First-principles data

hybrid DFT (HSE06) gives Ba4TiN4 (P-1) a computed band gap Eg of 1.7 eV.